Relaxed structures from a DFT study of an O vacancy near the interface of amorphous La2O3 on amorphous HfO2

They can include metastable forms and reference structures, such as a clean host or a free molecule. Learned potentials proposed many of the starting structures, and made any amorphous part.

A periodic cell (Hf40La36O133), relaxed in HSE06:
209
Lattice="11 0 0 0 11 0 0 0 24.8596" pbc="T T T"
La 1.974 9.25 0.061
O 8.264 2.222 0.345
O 4.477 6.213 0.305
Hf 9.628 7.128 0.284
La 1.091 4.775 0.428
O 0.483 7.54 0.779
La 7.571 10.65 0.888
O 0.768 10.913 0.869
La 4.437 1.98 1.1
La 7.544 4.425 1.392
O 0.3 2.95 1.533
O 9.607 5.516 1.488
O 5.938 8.684 1.56
O 2.869 8.59 2.032
O 6.046 0.644 2.314
O 4.25 3.733 2.515
La 3.977 6 2.748
O 1.5 5.649 2.887
La 0.795 0.764 2.978
O 6.403 5.874 2.978
O 3.279 0.843 3.187
La 0.744 7.903 3.197
La 4.553 9.801 3.201
O 9.463 0.239 3.396
La 7.684 7.822 3.425
O 8.088 3.539 3.475
La 10.59 4.176 3.582
La 7.577 1.286 4.068
O 9.749 7.799 4.422
O 1.077 9.933 4.417
O 1.054 2.591 4.498
O 6.652 9.514 4.546
La 3.51 2.764 4.576
La 6.506 4.654 5
O 4.131 5.095 4.976
O 3.942 8.289 4.989
O 5.834 2.436 5.473
La 9.895 10.038 5.656
O 10.13 4.339 5.803
O 7.324 6.647 5.77
O 8.541 0.89 6.2
La 2.669 10.373 6.19
O 0.732 7.471 6.515
La 5.747 8.306 6.508
La 2.748 6.388 6.559
La 9.624 6.487 6.589
O 2.845 1.839 6.701
La 0.541 2.605 6.869
O 0.613 10.722 7.123
O 5.074 10.44 7.151
La 6.635 1.148 7.457
O 9.164 8.763 7.601
O 1.744 4.456 7.658
O 3.1 8.573 7.786
O 4.433 5.587 8.032
La 3.882 3.324 8.356
La 0.643 8.769 8.513
O 6.497 3.038 8.763
O 9.623 5.93 8.882
O 5.942 8.07 9.08
O 0.507 2.269 9.272
La 4.347 9.86 9.386
O 7.461 0.113 9.485
O 4.333 1.213 9.636
La 7.738 4.809 9.69
La 8.087 8.898 9.655
La 0.555 4.836 9.913
O 1.741 7.001 9.992
O 2.094 10.209 9.981
La 4.015 6.504 10.067
La 9.681 0.999 10.193
O 10.259 9.634 10.328
O 2.864 3.937 10.406
O 9.31 3.481 10.598
La 2.101 1.324 10.742
La 6.063 1.869 11.159
O 5.831 4.172 11.238
O 3.917 8.528 11.561
La 1.327 8.796 11.739
O 7.843 5.954 11.793
O 8.284 1.254 12.071
O 0.04 1.317 12.204
O 7.672 9.564 12.304
O 3.822 1.672 12.368
O 0.918 4.678 12.425
O 4.371 5.897 12.422
O 10.768 7.136 12.377
La 3.121 3.904 12.801
La 9.615 3.262 12.896
Hf 6.356 5.178 12.909
La 8.653 7.705 13.124
O 2.021 10.734 13.178
O 7.214 3.352 13.396
Hf 4.21 7.712 13.359
Hf 8 0.036 13.569
O 6.002 0.796 13.581
O 2.2 7.509 13.594
O 6.214 7.229 13.701
Hf 0.717 6.182 13.82
Hf 3.86 0.394 13.986
Hf 0.383 0.565 14.109
O 9.838 9.9 14.121
O 4.387 9.46 14.425
O 9.545 1.508 14.514
O 5.197 4.38 14.513
O 1.282 2.29 14.601
O 10.567 4.589 14.731
O 2.361 5.038 14.891
O 7.867 5.857 14.856
Hf 6.264 2.474 14.951
O 10.284 7.262 15.039
O 4.164 2.006 15.069
O 4.436 7.075 15.497
O 7.629 8.976 15.46
O 7.462 0.783 15.654
Hf 6.538 7.146 15.774
O 2.689 10.884 15.895
Hf 1.097 3.711 15.962
O 8.047 3.314 16.07
Hf 4.095 4.906 16.136
Hf 9.695 8.973 16.06
O 10.958 0.033 16.177
Hf 9.38 5.49 16.156
Hf 3.928 9.125 16.417
O 5.098 0.034 16.48
Hf 9.251 1.466 16.635
O 5.434 3.03 16.876
O 2.882 3.438 16.864
O 0.383 5.673 16.897
Hf 6.813 10.28 17.031
O 8.671 7.224 17.062
Hf 3.75 1.541 17.168
O 10.668 2.901 17.166
O 5.91 5.591 17.222
O 2.209 8.394 17.194
O 5.733 8.475 17.229
O 8.81 10.474 17.43
Hf 1.426 10.368 17.546
O 3.332 6.055 17.649
O 10.823 8.975 17.733
Hf 7.098 3.668 17.862
O 1.83 1.391 18.045
O 8.728 4.914 18.04
O 7.91 1.836 18.207
Hf 1.42 6.614 18.303
O 3.469 10.342 18.255
O 1.418 4.528 19.008
Hf 4.822 6.271 18.98
O 6.228 10.344 18.98
O 4.596 1.713 19.139
O 10.112 1.061 19.186
Hf 0.56 2.65 19.173
Hf 8.869 6.549 19.187
O 8.457 8.529 19.23
Hf 9.841 10.026 19.332
O 10.842 6.986 19.639
O 0.922 10.31 19.561
O 6.834 6.536 19.667
O 4.431 4.576 19.848
O 7.009 3.425 19.864
Hf 4.451 10.82 19.936
O 2.709 6.668 20.085
O 4.774 7.966 20.085
Hf 6.672 8.666 20.157
O 9.924 3.328 20.305
Hf 8.432 1.871 20.352
Hf 5.236 2.864 20.797
Hf 2.424 4.702 20.825
O 8.449 10.76 20.791
O 1.702 2.643 20.853
O 3.146 9.681 21.152
O 9.06 5.901 21.268
O 10.337 9.153 21.25
O 5.713 9.988 21.4
O 0.635 5.234 21.481
Hf 1.22 9.981 21.473
O 4.109 1.091 21.648
O 6.689 1.702 21.65
Hf 3.61 7.688 21.844
O 7.55 7.989 21.807
Hf 10.819 7.047 21.916
O 3.706 3.526 22.055
Hf 10.117 4.059 22.263
O 6.084 4.279 22.281
O 9.086 2.21 22.404
Hf 7.334 5.969 22.445
O 1.534 8.161 22.425
Hf 8.568 9.597 22.547
O 2.994 5.884 22.572
O 1.096 0.464 22.703
O 5.375 6.738 22.696
Hf 2.452 2.071 22.853
Hf 4.99 10.766 23.111
O 9.684 8.087 23.343
O 0.631 3.145 23.377
O 8.376 4.423 23.369
Hf 7.258 2.607 23.464
Hf 4.48 4.814 23.621
O 10.613 5.768 23.617
O 4.126 8.873 23.652
O 6.707 9.499 23.822
O 9.096 10.743 23.999
O 3.374 0.639 24.123
O 6.061 1.015 24.221
O 3.056 3.482 24.447
O 7.437 6.645 24.41
La 10.475 1.468 24.583
Hf 5.734 7.806 24.637
O 5.86 3.66 24.728

A periodic cell (Hf40La36O133), relaxed in HSE06:
209
Lattice="11 0 0 0 11 0 0 0 24.8596" pbc="T T T"
La 2.009 9.142 0.116
O 8.308 2.229 0.345
La 1.177 4.652 0.321
O 4.488 6.185 0.305
Hf 9.697 7.053 0.33
O 0.575 7.365 0.84
O 0.844 10.863 0.854
La 7.665 10.626 0.974
La 4.379 1.953 1.087
O 0.358 2.961 1.513
La 7.584 4.382 1.454
O 9.628 5.478 1.568
O 5.949 8.62 1.603
O 2.884 8.514 2.095
O 6.002 0.641 2.289
O 3.733 3.78 2.369
La 3.975 5.988 2.803
O 9.279 0.257 2.917
La 0.698 0.764 2.943
O 6.345 5.757 3.053
O 3.217 0.799 3.168
La 4.547 9.795 3.22
La 0.698 7.954 3.302
O 8.113 3.535 3.544
La 7.618 7.752 3.472
La 10.621 4.238 3.662
O 1.506 5.856 3.684
La 7.551 1.29 4.003
O 0.951 2.537 4.523
La 3.438 2.743 4.523
O 9.662 7.88 4.504
O 6.566 9.444 4.549
O 0.94 10.014 4.472
O 4.208 4.976 4.992
O 3.825 8.302 5.045
La 6.519 4.573 5.202
O 5.747 2.324 5.29
O 7.281 6.668 5.829
La 9.836 10.015 5.775
O 10.078 4.37 5.853
O 8.473 0.881 6.133
La 2.603 10.42 6.205
La 2.584 6.389 6.336
O 0.643 7.613 6.541
La 9.579 6.522 6.621
La 5.636 8.266 6.562
O 2.812 1.917 6.72
La 0.513 2.632 6.9
O 5.043 10.484 7.147
O 0.549 10.801 7.193
La 6.56 1.232 7.398
O 1.685 4.529 7.637
O 9.116 8.811 7.677
O 3.017 8.72 7.839
O 4.293 5.837 7.883
O 6.433 3.462 8.082
La 3.894 3.487 8.271
La 0.627 8.809 8.568
O 9.623 5.929 8.903
O 5.884 8.169 9.094
O 0.5 2.366 9.313
La 4.308 9.984 9.37
O 7.435 0.276 9.501
O 4.424 1.362 9.589
La 7.724 4.789 9.599
La 8.016 9.003 9.706
La 0.569 4.909 9.903
La 3.96 6.636 9.97
O 1.695 7.081 10.019
O 2.059 10.325 10.037
La 9.719 1.005 10.207
O 2.89 4.062 10.355
O 10.214 9.626 10.388
O 9.153 3.375 10.571
La 2.128 1.442 10.717
O 5.894 4.089 11.158
La 6.108 1.796 11.296
O 3.908 8.587 11.559
O 7.851 5.946 11.75
La 1.321 8.847 11.78
O 8.339 1.188 12.127
O 0.082 1.349 12.208
O 4.435 5.913 12.325
O 7.649 9.537 12.315
O 3.837 1.682 12.383
O 0.93 4.659 12.405
O 10.791 7.123 12.375
La 3.155 3.959 12.749
Hf 6.374 5.156 12.839
La 9.61 3.239 12.887
La 8.676 7.675 13.104
O 2.03 10.72 13.224
Hf 4.244 7.712 13.323
O 7.211 3.321 13.366
O 6.02 0.777 13.587
O 2.24 7.469 13.561
Hf 8.03 10.977 13.617
O 6.239 7.2 13.676
Hf 0.74 6.164 13.809
Hf 3.86 0.384 14.002
Hf 0.4 0.575 14.125
O 9.859 9.882 14.116
O 4.406 9.45 14.417
O 9.572 1.508 14.537
O 5.212 4.373 14.472
O 1.328 2.268 14.619
O 10.591 4.567 14.719
O 7.905 5.844 14.837
O 2.39 5.016 14.87
Hf 6.291 2.462 14.961
O 10.319 7.245 15.03
O 4.207 1.983 15.091
O 7.657 8.961 15.444
O 4.461 7.061 15.47
O 7.485 0.76 15.662
Hf 6.557 7.123 15.749
O 2.726 10.871 15.913
Hf 1.128 3.7 15.96
O 8.061 3.297 16.066
Hf 4.126 4.885 16.12
Hf 9.41 5.476 16.146
Hf 9.726 8.946 16.067
O 10.987 0.005 16.18
Hf 3.954 9.104 16.412
O 5.127 0.008 16.5
Hf 9.277 1.443 16.659
O 5.46 3.032 16.875
O 2.911 3.422 16.86
O 0.414 5.654 16.887
Hf 6.839 10.248 17.041
O 8.712 7.21 17.056
Hf 3.779 1.522 17.178
O 10.699 2.881 17.162
O 5.942 5.579 17.197
O 2.235 8.373 17.185
O 5.76 8.447 17.213
O 8.835 10.442 17.433
O 3.364 6.038 17.632
Hf 1.455 10.343 17.56
O 10.853 8.951 17.741
Hf 7.126 3.657 17.868
O 8.761 4.895 18.031
O 1.862 1.367 18.052
O 7.922 1.816 18.208
Hf 1.452 6.588 18.301
O 3.495 10.306 18.271
O 1.447 4.503 18.998
Hf 4.853 6.256 18.969
O 6.264 10.302 18.992
O 4.636 1.68 19.141
O 10.132 1.033 19.155
Hf 0.587 2.626 19.166
Hf 8.905 6.521 19.191
O 8.493 8.499 19.239
Hf 9.87 9.998 19.347
O 6.867 6.515 19.646
O 10.879 6.953 19.64
O 0.947 10.284 19.577
O 4.481 4.553 19.826
O 7.052 3.411 19.87
Hf 4.486 10.783 19.948
O 2.75 6.638 20.076
O 4.814 7.935 20.101
Hf 6.712 8.631 20.176
O 9.952 3.292 20.301
Hf 8.458 1.838 20.362
O 1.736 2.615 20.839
Hf 5.279 2.838 20.791
Hf 2.463 4.677 20.815
O 8.495 10.726 20.815
O 3.177 9.641 21.159
O 9.095 5.868 21.273
O 10.369 9.104 21.267
O 5.749 9.954 21.415
O 0.672 5.198 21.482
Hf 1.253 9.936 21.487
O 6.723 1.677 21.645
O 4.145 1.056 21.651
O 7.596 7.946 21.821
Hf 10.852 7.009 21.929
Hf 3.651 7.656 21.862
O 3.75 3.504 22.022
Hf 10.139 4.023 22.255
O 6.125 4.242 22.309
O 9.112 2.178 22.406
O 1.571 8.115 22.44
Hf 7.378 5.938 22.478
O 3.029 5.848 22.574
Hf 8.606 9.55 22.583
O 1.121 0.441 22.684
O 5.416 6.698 22.709
Hf 2.506 2.016 22.812
Hf 5.043 10.726 23.138
O 0.656 3.11 23.372
O 8.417 4.394 23.373
O 9.74 8.048 23.387
Hf 7.28 2.58 23.488
Hf 4.528 4.789 23.623
O 10.654 5.714 23.621
O 4.157 8.832 23.672
O 6.741 9.455 23.843
O 9.123 10.717 24.018
O 3.414 0.604 24.12
O 6.098 0.997 24.223
O 3.088 3.41 24.369
O 7.475 6.604 24.441
La 10.504 1.421 24.584
Hf 5.773 7.773 24.669
O 5.873 3.636 24.778

A periodic cell (Hf80La72O267, charge +2), relaxed in HSE06:
419
Lattice="11 11 0 -11 11 0 0 0 24.8596" pbc="T T T"
La -9.185 9.188 0.091
La 2.021 9.205 0.097
Hf -1.335 17.761 0.17
La 1.166 4.724 0.277
O 4.545 6.199 0.342
Hf -1.336 7.204 0.329
O 8.261 13.179 0.292
O 4.408 17.149 0.268
O -2.748 13.188 0.405
La 1.446 15.424 0.722
O 0.579 7.449 0.838
O -10.062 11.05 0.825
La -3.494 10.603 0.865
La 7.598 10.762 0.905
O 0.803 10.851 0.966
La 4.494 13.004 0.983
La -6.705 12.934 1.083
O -0.062 18.969 1.056
La -3.327 4.391 1.355
O -2.163 8.603 1.431
O 0.221 3.096 1.464
O -5.153 8.577 1.554
O 6.234 8.62 1.573
La -3.612 15.314 1.627
O -1.511 5.746 1.739
O 0.233 13.824 1.653
O -1.894 16.848 1.886
O -8.245 8.425 1.999
O 2.998 8.57 2.015
O -5.082 11.601 2.253
O 5.941 11.671 2.309
O 3.595 14.695 2.304
O -7.231 14.729 2.411
La 3.974 16.981 2.729
O 9.183 11.195 2.757
O -4.665 5.709 2.917
La 3.942 5.955 2.933
O 1.354 16.607 2.889
La 0.636 0.751 2.951
La -6.524 9.748 3.148
La 0.795 11.718 3.094
O -7.861 11.734 3.151
O -4.742 16.675 3.179
La -3.313 7.734 3.34
La 0.719 7.941 3.283
La 4.641 9.7 3.268
La 0.742 18.838 3.336
O -2.895 3.495 3.454
O -1.462 11.272 3.56
O -2.963 14.413 3.64
La -3.375 18.557 3.554
La -0.393 4.287 3.655
O 1.519 5.842 3.658
La -0.545 15.086 3.69
O 3.243 11.539 3.844
La 7.569 12.286 4.015
La -3.533 12.146 4.067
O -1.306 7.842 4.433
O -4.444 9.425 4.43
O -1.308 18.826 4.442
O 0.891 20.974 4.418
O 0.89 2.525 4.485
O 1.002 9.866 4.512
La -7.596 13.667 4.533
O 6.633 9.348 4.591
O 1.024 13.588 4.571
La 3.482 13.75 4.594
O 3.973 7.983 4.888
O 4.173 16.065 4.903
La -4.443 4.627 5.016
O -7.188 8.291 4.969
O 4.149 4.832 5.106
O -5.308 13.207 5.309
O 5.846 13.416 5.375
La -4.551 15.45 5.418
O -3.734 6.689 5.706
La -1.159 10.052 5.705
O -1.018 4.351 5.823
La 9.823 9.936 5.764
O -3.673 17.611 5.805
O -0.902 15.311 5.885
La 2.651 10.526 6.148
O 8.562 11.871 6.087
La -8.415 10.367 6.172
O -2.704 11.769 6.22
La 2.577 6.388 6.37
O 0.714 18.488 6.446
La -5.288 8.34 6.455
La 2.744 17.392 6.549
La -1.457 6.532 6.617
O 0.607 7.538 6.57
La 5.639 8.185 6.573
La -1.375 17.456 6.644
O -8.271 12.848 6.706
O 2.876 12.933 6.754
La 0.442 2.601 6.87
La 0.566 13.623 6.95
O 5.088 10.428 7.117
O -6.012 10.458 7.1
O 0.563 10.897 7.127
O -10.449 10.674 7.165
La 6.63 12.13 7.413
La -4.516 12.233 7.47
O 1.644 4.469 7.623
O 3.055 8.649 7.723
O -1.929 8.778 7.651
O 1.737 15.531 7.7
O -1.826 19.728 7.655
O -7.947 8.584 7.794
O 4.271 5.778 7.902
O -4.529 14.57 7.886
O 4.445 16.655 8.005
La -7.196 14.466 8.229
La 3.935 14.375 8.403
La 0.645 8.847 8.497
La 0.636 19.74 8.549
O 6.456 14.086 8.604
O -1.423 5.897 8.88
O -1.36 16.926 8.918
O 5.909 8.08 9.083
O -5.1 8.163 9.058
O 0.477 2.285 9.262
La -6.681 9.926 9.345
La 4.303 9.895 9.342
O 0.512 13.342 9.348
O 7.478 11.135 9.454
O -3.596 11.27 9.541
O -6.553 12.339 9.54
O 4.354 12.228 9.645
La -3.278 15.786 9.586
La -3.282 4.774 9.671
La 8.044 8.908 9.71
La -2.967 8.98 9.674
La 0.514 4.881 9.89
La 0.598 15.872 9.942
La 3.937 6.569 9.986
O 1.672 7.07 9.98
O -8.919 10.265 9.979
O 2.069 10.255 9.988
La 4.03 17.581 10.046
O 1.755 18.027 10.009
La -1.307 12.003 10.213
La 9.705 11.968 10.202
O 2.846 4.003 10.342
O -0.768 9.627 10.344
O -0.751 20.6 10.349
O 2.883 14.975 10.422
O -1.732 3.442 10.592
O -1.875 14.359 10.564
La -8.874 12.402 10.656
La 2.107 12.352 10.778
O -5.109 15.077 11.116
La 6.075 12.827 11.201
O 5.832 15.125 11.226
La -4.905 12.767 11.311
O 3.898 8.537 11.535
O -7.075 8.57 11.563
La 1.3 8.808 11.738
O -3.174 16.95 11.736
O -3.167 5.943 11.778
La 1.328 19.828 11.761
O -2.674 12.194 12.146
O 8.303 12.214 12.076
O 0.081 1.309 12.184
O 0.049 12.342 12.227
O 4.395 5.872 12.329
O -3.351 9.546 12.332
O 7.672 9.532 12.292
O 0.912 4.66 12.406
O -0.236 7.116 12.37
O -7.189 12.646 12.356
O 3.845 12.677 12.381
O 0.922 15.662 12.422
O 4.401 16.916 12.386
O -0.217 18.127 12.37
La 3.108 3.913 12.757
La 3.148 14.922 12.787
Hf -4.655 16.142 12.81
La -1.384 3.245 12.884
Hf -4.642 5.163 12.889
La -1.407 14.234 12.894
La -2.343 7.685 13.114
La -2.339 18.663 13.115
O -8.98 10.69 13.227
O 2.028 10.742 13.171
Hf -6.777 7.722 13.348
Hf 4.22 7.691 13.311
O -3.814 14.321 13.355
O 7.216 14.335 13.383
O 2.216 7.471 13.554
Hf -2.973 10.982 13.633
Hf 8.011 10.998 13.571
O -4.998 11.78 13.599
O 6.014 11.773 13.572
O 2.22 18.492 13.577
O -4.777 7.217 13.7
O 6.214 7.182 13.664
Hf 0.722 6.167 13.805
Hf 0.73 17.172 13.812
Hf -7.157 11.383 13.998
Hf 3.864 11.377 13.985
Hf 0.385 0.555 14.099
O -1.143 9.891 14.125
O 9.84 9.879 14.119
Hf 0.401 11.572 14.129
O 4.383 9.432 14.396
O -6.597 9.46 14.436
O -1.454 1.49 14.5
O -5.799 15.378 14.472
O 5.201 15.37 14.501
O 1.291 2.271 14.593
O -1.422 12.519 14.558
O 1.331 13.274 14.614
O -0.43 4.579 14.723
O -0.418 15.569 14.722
O 2.367 5.011 14.861
O -3.118 5.856 14.864
Hf 6.279 13.456 14.947
O 2.378 16.034 14.886
O -3.104 16.851 14.851
O -0.695 7.256 15.039
Hf -4.734 13.469 14.954
O -0.698 18.245 15.033
O -6.828 13.001 15.07
O 4.187 12.986 15.077
O -6.553 7.073 15.496
O 4.433 7.051 15.463
O 7.642 8.935 15.457
O -3.351 8.981 15.453
O 7.468 11.752 15.649
Hf 6.526 7.11 15.738
O -3.523 11.781 15.668
Hf -4.455 7.145 15.762
Hf 1.1 3.695 15.947
O -8.287 10.889 15.912
O 2.695 10.868 15.887
Hf 1.119 14.703 15.953
O -2.941 3.28 16.054
Hf 4.097 4.889 16.108
Hf -1.592 5.508 16.15
Hf -1.279 8.968 16.073
O -2.957 14.311 16.07
Hf 4.106 15.904 16.124
Hf -1.289 19.944 16.058
O -0.027 11.012 16.189
O 10.971 11.023 16.174
Hf -1.602 16.458 16.152
Hf -7.051 9.125 16.424
Hf 3.928 9.101 16.393
O -5.885 11.035 16.499
O 5.103 10.998 16.468
Hf 9.26 12.446 16.617
Hf -1.733 12.469 16.679
O 2.877 3.43 16.86
O 0.406 5.657 16.893
O -5.572 14.039 16.863
O 5.456 14.018 16.874
O 2.9 14.442 16.873
O 0.407 16.669 16.892
Hf 6.82 10.243 17.015
Hf -4.171 10.275 17.036
O -2.291 7.24 17.075
O -2.282 18.195 17.08
O -0.314 2.873 17.167
O -5.076 5.583 17.209
O 2.214 8.379 17.188
O 5.731 8.441 17.208
O -5.247 8.466 17.231
Hf -7.239 12.543 17.17
Hf 3.762 12.53 17.152
O -0.319 13.922 17.164
O -5.079 16.58 17.196
O 2.225 19.392 17.185
O -2.178 10.46 17.435
O 8.819 10.459 17.428
Hf -9.56 10.365 17.544
O 3.34 6.038 17.633
Hf 1.44 10.358 17.556
O 3.34 17.052 17.656
O -0.158 19.961 17.734
O -0.16 8.969 17.758
Hf 7.128 14.657 17.843
Hf -3.91 14.663 17.862
O -2.255 4.918 18.024
O 1.847 12.392 18.035
O -2.254 15.877 18.04
O -9.155 12.381 18.064
O 3.475 10.321 18.247
O -3.117 12.832 18.223
O 7.946 12.831 18.209
Hf 1.435 6.6 18.302
O -7.515 10.334 18.269
Hf 1.445 17.632 18.275
O 1.426 4.526 19.024
Hf -6.14 6.256 18.958
Hf 4.833 6.27 18.955
O -4.745 10.325 18.989
O 6.24 10.327 18.967
O 1.388 15.543 19.047
O -0.899 12.096 19.097
O -6.362 12.721 19.136
O 4.604 12.693 19.127
O -0.872 1.044 19.224
Hf 0.572 2.647 19.169
Hf -2.106 6.553 19.18
O 8.479 8.518 19.233
Hf 0.573 13.643 19.171
Hf -2.153 17.524 19.158
O -2.526 8.535 19.26
Hf 9.852 10.018 19.329
Hf -1.155 10.053 19.328
O -4.146 6.533 19.639
O -10.063 10.284 19.555
O 0.914 10.358 19.576
O -4.147 17.53 19.637
O -0.164 17.991 19.634
O -0.139 6.958 19.651
O 4.469 4.582 19.843
O 7.013 14.418 19.844
O 4.425 15.586 19.845
Hf -6.515 10.83 19.929
Hf 4.455 10.794 19.925
O -3.952 14.463 19.875
O 2.731 6.657 20.086
O -6.232 7.931 20.082
O 4.803 7.939 20.094
Hf -4.332 8.634 20.149
Hf 6.692 8.663 20.15
O 2.633 17.687 20.106
O -1.072 3.319 20.311
Hf 8.441 12.85 20.341
Hf -2.547 12.909 20.374
O -1.012 14.292 20.411
O 1.733 2.646 20.844
Hf 2.45 4.702 20.827
O 8.46 10.727 20.836
O -2.482 10.815 20.811
O 1.719 13.628 20.85
Hf 5.24 13.846 20.751
Hf -5.72 13.871 20.8
Hf 2.425 15.702 20.829
O 3.152 9.64 21.132
O -0.658 9.127 21.239
O -7.821 9.696 21.165
O -1.928 5.886 21.287
O -1.894 16.872 21.29
O -0.634 20.156 21.254
O -5.257 9.974 21.397
O 5.712 9.964 21.384
O 0.662 5.228 21.53
Hf 1.23 9.938 21.473
Hf -9.746 9.997 21.466
O -6.857 12.095 21.634
O 4.116 12.054 21.638
O 6.688 12.694 21.623
O 0.652 16.239 21.646
O -4.265 12.733 21.657
Hf -0.147 18.072 21.731
Hf -7.398 7.681 21.836
Hf 3.637 7.67 21.848
O -3.438 7.978 21.808
O 7.564 7.975 21.797
Hf -0.177 7.041 21.93
O -7.241 14.538 22.037
O 3.729 14.507 22.007
Hf -0.888 4.059 22.253
O -4.838 15.276 22.345
O 6.128 15.265 22.284
O -1.919 2.193 22.406
O 1.551 8.126 22.429
Hf -0.822 15.001 22.397
O 1.529 19.162 22.417
Hf -3.635 5.984 22.492
Hf -2.425 9.597 22.523
O -1.913 13.233 22.489
O 3.032 16.865 22.541
Hf -3.607 16.983 22.48
O 3.024 5.876 22.598
Hf 8.621 9.527 22.573
O -5.609 6.714 22.684
O 5.419 6.717 22.728
O 1.13 11.383 22.74
O -9.917 11.492 22.665
Hf 2.475 13.003 22.807
Hf -8.514 13.058 22.805
Hf -6.024 10.729 23.106
Hf 5.031 10.733 23.102
O -1.308 18.841 23.253
O 0.628 3.15 23.36
O -2.602 4.413 23.409
O -1.291 8.115 23.353
Hf 7.254 13.621 23.416
O 0.683 14.007 23.425
Hf -3.737 13.608 23.535
O -2.537 15.501 23.478
Hf 4.534 4.819 23.638
Hf 4.508 15.797 23.555
O -0.413 5.775 23.666
O -6.933 8.835 23.655
O 4.159 8.856 23.659
O -4.343 9.457 23.832
O 6.749 9.508 23.809
O -1.944 10.735 23.99
O 9.271 10.522 24.101
O -7.631 11.625 24.078
O 3.426 11.594 24.145
O -0.158 16.518 24.132
O -4.949 12.007 24.181
O 6.09 12.026 24.189
O 3.146 14.354 24.346
O 3.056 3.449 24.375
O -3.579 6.651 24.441
O -3.502 17.737 24.44
La -0.524 1.456 24.557
Hf -5.345 7.76 24.62
La -0.523 12.381 24.646
Hf 5.748 7.801 24.668
O -5.167 14.629 24.793
O 5.87 14.662 24.754
